Simulation summary

Calculations on a (010)-oriented Al2As5Ga2In surface (space group Cm, monoclinic) (thickness t = 8.2 Å) with PBE yield a mean nearest-neighbour (NN) spacing of 2.485 Å, a z_max − z_min of the slab's atomic positions of 6.818 Å and a shortest interatomic distance d_min of 2.447 Å.
Calculations on a (001)-oriented B1 lithium chloride surface (thickness t = 12.8 Å) with PBEsol yield a specific surface energy of 0.2 J/m^2.
Calculations on a sheet of SnO (space group Pmn21) (2 layers) with SCAN yield a conduction-band effective mass of 0.44 m0.
With HSE06@PBE, we obtain for a (100)-oriented MgO2Zn surface (space group Pmn21, orthorhombic) (thickness t = 8.2 Å) an ionization energy of 7.2 eV.
With PET-MAD-S 1.6 (machine-learned potential), we obtain for Si5Sn3 (space group P-43m, cubic) a compression modulus of 65 GPa.
Calculations on a (11-20)-oriented A-type yttrium oxide surface (space group P-3m1, trigonal) (thickness t = 5.5 Å) with HSE06@PBE yield an ionization energy of 5.1 eV.
Calculations on a 2D sheet of SSnTe (space group P3m1, trigonal) (5L) with PBEsol+D3 yield a calculated E_gap of 0.0 eV.
Calculations on a sheet of 1T-HfSe2 (space group P-3m1) (3 layers) with PBE yield an ionization energy of 5.5 eV.
Calculations on the (010) surface of KScBr4 (space group Cmmm) (15.9 Å film) with HSE06 yield a calculated minimum direct energy gap of 3.617 eV.
With r2SCAN, we obtain for a (11-20)-oriented AgW2 surface (space group P-3m1, trigonal) (thickness t = 11.6 Å) a calculated E_gap of 0.0 eV.
With HSE06, we obtain for a (11-20)-oriented Al3AsP2 surface (space group P3m1, trigonal) (thickness t = 5.9 Å) a conduction band minimum below the vacuum level of 4.9 eV.
With r2SCAN, we obtain for a (11-20)-oriented KS2Y surface (space group R-3m, rhombohedral) (thickness t = 4.1 Å) a specific surface energy of 0.6 J/m^2.
With r2SCAN, we obtain for a (110) slab of thorium digermanide (ThGe2) (space group I41/amd, tetragonal) (thickness t = 5.7 Å) a specific surface energy of 0.8 J/m^2.
With PET-MAD-S 1.6 (machine-learned potential), we obtain for Ga2S2Te (space group I41md) a V/N of 26 A^3/atom.
With PET-OMAD-S (machine-learned potential), we obtain for a (110)-oriented AuCu2Sn3 surface (space group C2/m, monoclinic) (thickness t = 8.2 Å) a specific surface energy of 0.9 J/m^2.
With vdW-DF-C09, we obtain for a (001)-oriented FeB-type titanium monosilicide surface (space group Pnma, orthorhombic) (thickness t = 5.0 Å) a density of states within about 0.2 eV of the Fermi energy of 1.220 states/eV per atom.